DFT results

amorphous Ga-Zn oxide (Ga:Zn = 5:1), O atom (bonded to 2 Ga and 1 Zn; 3.71 Å from the defect) at interstitial H (charge -1; as H on metal; nearest metals Ga at 1.7 Å, Ga at 1.9 Å, Ga at 2.7 Å, Ga at 3.3 Å and Ga at 3.4 Å) by DFT (r2SCAN) (remark: such values missed their lab check; a learned potential made the glass; usually not the lowest form at this charge) → ¹⁷O C_Q 5.75 MHz, quadrupolar asymmetry parameter η$_Q$ 0.26
amorphous indium gallium zinc oxide with an atomic ratio of In:Ga:Zn = 5:1:6, O atom (bonded to 2 In and 2 Zn at 2.03 to 2.44 Å), sample 7, generated by quenching, no defect introduced by LAK on r2SCAN geometries (remark: such values missed their lab check; a learned potential made the glass) → ¹⁷O C_Q -2.30 MHz
amorphous indium-gallium oxide (2:1 In:Ga), O atom (bonded to 2 In and 1 Ga; to 3 In without the defect; 2.90 Å from the defect) at interstitial H (charge -1; as a hydroxyl; nearest metals Ga at 2.4 Å, In at 2.5 Å, In at 2.6 Å, In at 2.6 Å and In at 2.9 Å) by HSE06 on r2SCAN geometries (remark: such values missed their lab check; a learned potential made the glass; it may ionize in a larger cell; metals trap two of the electrons, and in HSE06 such forms are almost never as stable as charge +1) → ¹⁷O C_Q 5.62 MHz
amorphous indium gallium zinc oxide with an atomic ratio of In:Ga:Zn = 2:3:1, O atom (bonded to 2 In, 1 Ga and 1 Zn; to 1 In, 2 Ga and 1 Zn without the defect; 3.51 Å from the defect) at interstitial H (charge +1; as a hydroxyl; nearest metals Ga at 2.5 Å, In at 2.6 Å, Zn at 2.7 Å, In at 2.8 Å and Ga at 2.8 Å) by HSE06 on r2SCAN geometries (remark: such values missed their lab check; a learned potential made the glass) → ¹⁷O C_Q -3.17 MHz
amorphous indium-zinc oxide (1:1 In:Zn), O atom (bonded to 1 In and 3 Zn at 1.91 to 2.21 Å), sample 5, generated by quenching, no defect introduced by r2SCAN with semicore states (remark: such values missed their lab check; a learned potential made the glass) → ¹⁷O C_Q 2.05 MHz
InGaZnO$_4$ in the amorphous phase, O atom (bonded to 2 Ga and 1 Zn; 2.74 Å from the defect) at an O vacancy with one H 2.3 Å away (charge -1; as H on metal; the missing O was bonded to 1 In and 2 Ga; the metals nearest to the vacant site are Ga at 1.5 Å, Zn at 1.6 Å, Zn at 2.3 Å, Ga at 2.5 Å and Ga at 3.0 Å) by LAK on r2SCAN geometries (remark: such values missed their lab check; a learned potential made the glass; metals trap two of the electrons, and in HSE06 such forms are almost never as stable as charge +1) → ¹⁷O C_Q 3.82 MHz
amorphous indium gallium zinc oxide with an atomic ratio of In:Ga:Zn = 1:2:1, O atom (bonded to 2 Ga and 2 Zn; 3.63 Å from the defect) at an O vacancy holding two H (charge 0; as two H on metals; the missing O was bonded to 2 In, 1 Ga and 1 Zn; nearest metals Zn at 2.1 Å, In at 2.2 Å, Ga at 2.3 Å, In at 2.4 Å and In at 3.3 Å) by HSE06 on r2SCAN geometries (remark: such values missed their lab check; a learned potential made the glass) → ¹⁷O C_Q 1.86 MHz
amorphous indium gallium zinc oxide with an atomic ratio of In:Ga:Zn = 1:4:1, O atom (bonded to 2 Ga and 1 Zn; 3.20 Å from the defect) at interstitial H (charge +1; as a hydroxyl; nearest metals Zn at 2.4 Å, In at 2.7 Å, In at 2.8 Å, Zn at 2.9 Å and Ga at 3.2 Å) by HSE06 on r2SCAN geometries (remark: such values missed their lab check; a learned potential made the glass) → ¹⁷O C_Q 4.98 MHz
amorphous indium gallium zinc oxide with an atomic ratio of In:Ga:Zn = 4:1:1, O atom (bonded to 2 In and 1 Ga at 1.82 to 2.17 Å), sample 5, generated by quenching, no defect introduced by LAK on r2SCAN geometries (remark: such values missed their lab check; a learned potential made the glass) → ¹⁷O C_Q 3.39 MHz
amorphous In-Ga oxide (In:Ga = 3:1), O atom (bonded to 4 In; 2.94 Å from the defect) at an O vacancy (charge 0; the missing O was bonded to 4 In; nearest metals In at 1.7 Å, In at 2.2 Å, In at 2.4 Å, In at 2.8 Å and In at 3.3 Å) by LAK on r2SCAN geometries (remark: such values missed their lab check; a learned potential made the glass; it may ionize in a larger cell) → ¹⁷O C_Q 1.96 MHz
amorphous In2O3, O atom (bonded to 4 In; 2.84 Å from the defect) at two interstitial H from a split H2 (charge 0; as one H on metal and a hydroxyl; the metals nearest to either H are In at 1.7 Å, In at 2.7 Å, In at 2.8 Å, In at 2.9 Å and In at 3.2 Å) by LAK on r2SCAN geometries (remark: such values missed their lab check; a learned potential made the glass; includes a lasting rearrangement of the glass) → ¹⁷O C_Q -3.46 MHz
amorphous indium gallium zinc oxide with an atomic ratio of In:Ga:Zn = 2:2:1, O atom (of a hydroxyl; neighbours In at 2.17 Å (which has 5 O), In at 2.28 Å (6 O); H at 0.970 Å; 0.97 Å from the defect) at interstitial H (charge -1; as a hydroxyl; nearest metals In at 2.6 Å, Ga at 2.7 Å, In at 2.8 Å, Ga at 2.8 Å and In at 2.8 Å) by LAK on r2SCAN geometries (remark: such values missed their lab check; a learned potential made the glass; metals trap two of the electrons, and in HSE06 such forms are almost never as stable as charge +1; includes a lasting rearrangement of the glass; the sign means little, as η is near 1) → ¹⁷O C_Q -6.92 MHz, quadrupolar asymmetry parameter η$_Q$ 0.81
amorphous indium gallium zinc oxide with an atomic ratio of In:Ga:Zn = 1:3:2, O atom (bonded to 1 In, 1 Ga and 1 Zn; 3.59 Å from the defect) at interstitial H (charge +1; as a hydroxyl; nearest metals Zn at 2.3 Å, Ga at 2.3 Å, Zn at 2.8 Å, Ga at 2.9 Å and Ga at 3.0 Å) by HSE06 on r2SCAN geometries (remark: such values missed their lab check; a learned potential made the glass; includes a lasting rearrangement of the glass) → ¹⁷O C_Q 6.76 MHz
amorphous In-Ga-Zn oxide (In:Ga:Zn = 5:1:3), O atom (bonded to 2 In and 1 Zn; 2.91 Å from the defect) at an O vacancy holding two H (charge 0; as two H on metals; the missing O was bonded to 2 In, 1 Ga and 1 Zn; nearest metals Zn at 2.1 Å, Ga at 2.1 Å, In at 2.2 Å, In at 2.3 Å and In at 3.4 Å) by LAK on r2SCAN geometries (remark: such values missed their lab check; a learned potential made the glass) → ¹⁷O C_Q 4.56 MHz
Ga$_2$O$_3$ in the amorphous phase, O atom (bonded to 3 Ga; 2.69 Å from the defect) at an O vacancy holding two H (charge 0; as two H on metals; the missing O was bonded to 3 Ga; nearest metals Ga at 1.6 Å, Ga at 2.0 Å, Ga at 2.1 Å, Ga at 3.0 Å and Ga at 3.6 Å) by HSE06 on r2SCAN geometries (remark: such values missed their lab check; a learned potential made the glass) → ¹⁷O C_Q 4.90 MHz
amorphous indium-gallium oxide (1:1 In:Ga), O atom (bonded to 3 In; 3.03 Å from the defect) at an O vacancy with one H 2.6 Å away (charge -1; as H on metal; the missing O was bonded to 2 In and 1 Ga; the metals nearest to the vacant site are Ga at 1.6 Å, In at 1.9 Å, In at 2.0 Å, Ga at 3.6 Å and In at 3.7 Å) by LAK on r2SCAN geometries (remark: such values missed their lab check; a learned potential made the glass; metals trap two of the electrons, and in HSE06 such forms are almost never as stable as charge +1) → ¹⁷O C_Q 3.88 MHz
amorphous indium-zinc oxide (1:2 In:Zn), O atom (bonded to 3 In and 1 Zn; 3.49 Å from the defect) at interstitial H (charge -1; as a hydroxyl; nearest metals Zn at 2.2 Å, Zn at 2.2 Å, Zn at 2.6 Å, In at 2.7 Å and In at 2.9 Å) by HSE06 on r2SCAN geometries (remark: such values missed their lab check; a learned potential made the glass; it may ionize in a larger cell; metals trap two of the electrons, and in HSE06 such forms are almost never as stable as charge +1) → ¹⁷O C_Q 2.98 MHz
amorphous indium gallium zinc oxide with an atomic ratio of In:Ga:Zn = 3:1:1, O atom (bonded to 3 In and 1 Ga; 2.67 Å from the defect) at an O vacancy holding one H (charge -1; as H on metal; the missing O was bonded to 4 In; nearest metals In at 2.2 Å, In at 2.3 Å, In at 2.5 Å, In at 2.6 Å and Ga at 3.5 Å) by HSE06 on r2SCAN geometries (remark: such values missed their lab check; a learned potential made the glass; it may ionize in a larger cell; metals trap two of the electrons, and in HSE06 such forms are almost never as stable as charge +1; the sign means little, as η is near 1) → ¹⁷O C_Q -3.55 MHz
amorphous gallium-zinc oxide (2:1 Ga:Zn), O atom (bonded to 3 Ga; 2.20 Å from the defect) at an O vacancy holding two H (charge +2; as one H on metal and a hydroxyl; the missing O was bonded to 2 Ga and 1 Zn; nearest metals Zn at 1.7 Å, Ga at 1.8 Å, Ga at 3.1 Å, Ga at 3.3 Å and Ga at 3.3 Å) by DFT (r2SCAN) (remark: such values missed their lab check; a learned potential made the glass; includes a lasting rearrangement of the glass) → ¹⁷O C_Q 5.16 MHz, quadrupolar asymmetry parameter η$_Q$ 0.76
amorphous In-Zn oxide (In:Zn = 2:1), O atom (bonded to 2 In and 2 Zn at 2.07 to 2.32 Å), defect-free, quenched sample 4 by r2SCAN with semicore states (remark: such values missed their lab check; a learned potential made the glass) → ¹⁷O C_Q -2.22 MHz
amorphous In-Ga-Zn oxide (In:Ga:Zn = 1:3:6), O atom (bonded to 1 Ga and 2 Zn; 3.95 Å from the defect) at an O vacancy holding one H (charge +1; as H on metal; the missing O was bonded to 1 Ga and 3 Zn; nearest metals Ga at 1.7 Å, Zn at 2.0 Å, Zn at 2.1 Å, Zn at 2.6 Å and Zn at 3.4 Å) by DFT (r2SCAN) (remark: such values missed their lab check; a learned potential made the glass) → ¹⁷O C_Q 5.35 MHz, quadrupolar asymmetry parameter η$_Q$ 0.25
amorphous In-Ga-Zn oxide (In:Ga:Zn = 3:2:1), O atom (bonded to 1 In and 2 Ga; 3.09 Å from the defect) at an O vacancy (charge 0; the missing O was bonded to 1 In, 1 Ga and 1 Zn; nearest metals Zn at 1.6 Å, Ga at 1.6 Å, In at 2.2 Å, Ga at 3.2 Å and Ga at 3.7 Å) by LAK on r2SCAN geometries (remark: such values missed their lab check; a learned potential made the glass) → ¹⁷O C_Q 4.59 MHz
amorphous indium-zinc oxide (1:5 In:Zn), O atom (bonded to 4 Zn; 3.55 Å from the defect) at an O vacancy holding one H (charge +1; as H on metal; the missing O was bonded to 1 In and 3 Zn; nearest metals Zn at 2.0 Å, Zn at 2.2 Å, In at 2.6 Å, Zn at 2.7 Å and Zn at 3.2 Å) by HSE06 on r2SCAN geometries (remark: such values missed their lab check; a learned potential made the glass; the sign means little, as η is near 1) → ¹⁷O C_Q -1.60 MHz
amorphous In-Ga-Zn oxide (In:Ga:Zn = 1:1:4), O atom (bonded to 1 Ga and 2 Zn; 2.89 Å from the defect) (the higher in coupling of 2 such) at interstitial H (charge -1; as H on metal; nearest metals Zn at 1.6 Å, Ga at 2.2 Å, Ga at 2.6 Å, Ga at 3.0 Å and Zn at 3.1 Å) by DFT (r2SCAN) (remark: such values missed their lab check; a learned potential made the glass; usually not the lowest form at this charge; includes a lasting rearrangement of the glass) → ¹⁷O C_Q 4.73 MHz, quadrupolar asymmetry parameter η$_Q$ 0.65
amorphous indium-gallium oxide (1:5 In:Ga), O atom (neighbours Ga at 1.81 Å (which has 4 O), Ga at 1.84 Å (4 O), Ga at 2.04 Å (3 O); 2.94 Å from the defect) at an O vacancy (charge 0; the missing O was bonded to 4 Ga; nearest metals Ga at 1.5 Å, Ga at 2.0 Å, Ga at 2.3 Å, Ga at 2.4 Å and Ga at 3.3 Å) by DFT (r2SCAN) (remark: such values missed their lab check; a learned potential made the glass) → ¹⁷O C_Q 5.75 MHz, quadrupolar asymmetry parameter η$_Q$ 0.73
amorphous indium gallium zinc oxide with an atomic ratio of In:Ga:Zn = 2:1:3, O atom (neighbours Ga at 1.90 Å (which has 4 O), Zn at 1.91 Å (4 O), In at 2.08 Å (5 O); 3.68 Å from the defect) at interstitial H (charge -1; as H on metal; nearest metals Zn at 1.7 Å, Ga at 1.8 Å, In at 2.6 Å, Ga at 3.0 Å and Zn at 3.0 Å) by HSE06 on r2SCAN geometries (remark: such values missed their lab check; a learned potential made the glass; usually not the lowest form at this charge) → ¹⁷O C_Q 4.59 MHz, quadrupolar asymmetry parameter η$_Q$ 0.11
amorphous gallium-zinc oxide (1:2 Ga:Zn), O atom (bonded to 2 Ga and 2 Zn at 1.94 to 2.05 Å), sample 5, generated by quenching, no defect introduced by LAK on r2SCAN geometries (remark: such values missed their lab check; a learned potential made the glass) → ¹⁷O C_Q 2.88 MHz
amorphous gallium-zinc oxide (1:1 Ga:Zn), O atom (of a hydroxyl; neighbours Zn at 1.91 Å (which has 4 O), Zn at 1.99 Å (4 O), Ga at 2.35 Å (5 O); H at 0.993 Å; 0.99 Å from the defect) at interstitial H (charge +1; as a hydroxyl; nearest metals Zn at 2.2 Å, Zn at 2.5 Å, Ga at 2.7 Å, Zn at 2.7 Å and Ga at 2.8 Å) by HSE06 on r2SCAN geometries (remark: such values missed their lab check; a learned potential made the glass; includes a lasting rearrangement of the glass; the sign means little, as η is near 1) → ¹⁷O C_Q -4.37 MHz, quadrupolar asymmetry parameter η$_Q$ 0.91
amorphous indium gallium zinc oxide with an atomic ratio of In:Ga:Zn = 2:1:2, O atom (bonded to 3 In and 1 Zn at 2.07 to 2.22 Å), sample 7, generated by quenching, no defect introduced by LAK on r2SCAN geometries (remark: such values missed their lab check; a learned potential made the glass) → ¹⁷O C_Q -1.70 MHz
amorphous In-Ga oxide (In:Ga = 1:2), O atom (bonded to 3 Ga at 1.85 to 1.94 Å), defect-free, quenched sample 3 by LAK on r2SCAN geometries (remark: such values missed their lab check; a learned potential made the glass) → ¹⁷O C_Q 6.29 MHz
amorphous indium gallium zinc oxide with an atomic ratio of In:Ga:Zn = 1:1:2, O atom (bonded to 2 In and 1 Ga; 3.91 Å from the defect) at interstitial H (charge -1; as a hydroxyl; nearest metals Ga at 2.3 Å, Zn at 2.4 Å, In at 3.0 Å, Ga at 3.1 Å and In at 3.1 Å) by LAK on r2SCAN geometries (remark: such values missed their lab check; a learned potential made the glass; it may ionize in a larger cell; metals trap two of the electrons, and in HSE06 such forms are almost never as stable as charge +1) → ¹⁷O C_Q 5.26 MHz
amorphous gallium-zinc oxide (1:5 Ga:Zn), O atom (bonded to 1 Ga and 2 Zn; to 1 Ga and 3 Zn without the defect; 2.64 Å from the defect) at an O vacancy (charge +2; the missing O was bonded to 1 Ga and 3 Zn; nearest metals Ga at 2.0 Å, Zn at 2.1 Å, Zn at 2.6 Å, Zn at 2.7 Å and Ga at 3.2 Å) by HSE06 on r2SCAN geometries (remark: such values missed their lab check; a learned potential made the glass) → ¹⁷O C_Q 5.43 MHz